Simulation summary

Formula, Space group, Case, Method, Remark, Result
Ir4GeSi3, Pmc21, "As substituting for Si (site 2 of 3), 16.7% As", PBEsol, doubtful, a-axis length 3.475 Å; unit cell dimension b 12.30 Å
Hf3As2S3, P-62m, "neutral As vacancy, 24-atom cell, from the pure elements", r²SCAN, -, defect formation energy 1.74 eV
InGaAl2O6, "R3, no. 146", "V_{Ga} (q = 0), supercell size: 40 atoms", PBEsol, -, net spin magnetisation per cell 3 μB; highest spin moment of any atom 0.261 μB
Sb2STe2, "R3m, no. 160", "2D sheet, thickness 1 layer", PBEsol+D3(BJ), -, computed minimum direct band gap 0.894 eV
CoNiBr4, "P2/m, no. 10", -, rev-vdW-DF2, -, a-axis length 6.045 Å; unit cell dimension b 3.612 Å; cell length c 6.374 Å; theoretical density 5.218 g/cc; mean NN distance 2.537 Å; interaxial angle β in the conventional cell 90.25 °
CsCNS, -, "slab model of the (100) surface, thickness of about 8 Å, with substitution of the outermost S by Te", SCAN, -, computed minimum direct band gap 4.093 eV
Ta4NbN5, P-6m2, "neutral Ta vacancy (site 2 of 2), 40-atom cell, from the pure elements", r²SCAN, -, defect formation energy 3.84 eV
TiSe2, -, "neutral Se-on-Ti antisite in a sheet, 36-atom cell", PBEsol, doubtful, work function 5.23 eV